Calculated properties

LDA gives BaMg2La [No. 225] an enthalpy of formation of 0.0 eV per atom. r²SCAN predicts that CsNaCd2Sb2 [P-3m1] (-1.5% uniaxial strain along [1-100]) (remark: doubtful: the gap is so narrow that the bands may be crossed or inverted) has a calculated energy band gap of 0.1 eV. r²SCAN predicts that UNi2In [No. 225] (+2.4% biaxial strain in the (001) plane) has a near-Fermi-level density of states (DOS, window half-width ≈ 0.2 eV) of 1.446 states/eV per atom, a mean magnitude of the group velocity on the Fermi surface of 1.838 10⁵ m/s, a strain energy per atom of 14.43 meV per atom and a mean in-plane stress (negative in compression) of 5.707 GPa. r²SCAN+D3(BJ) predicts that HfZrPdS6 [No. 1] (-1% biaxial strain in the (010) plane) has a strain energy per atom of 2.209 meV per atom and a mean in-plane stress (negative in compression) of -1.728 GPa. rev-vdW-DF2 predicts that Bi4Se7S [No. 8] (-2.4% uniaxial strain along [010]) has a calculated energy band gap of 0.5 eV. GGA-PBEsol predicts that tin carbide [No. 156] has a calculated direct band gap of 0.843 eV. r²SCAN+D3(BJ) predicts that C10H6S2 [No. 2] has a cell parameter a of 5.721 Å, a unit cell dimension b of 7.578 Å, a c lattice constant of 9.483 Å, a crystal density of 1.581 g cm⁻³, a ⟨d_NN⟩ of 1.222 Å and a minimum first-shell distance around H of 1.078 Å. PET-OMat-S (machine-learned potential) gives IrNi3Cu6Al2 [No. 156] a volume of 12 A^3/atom.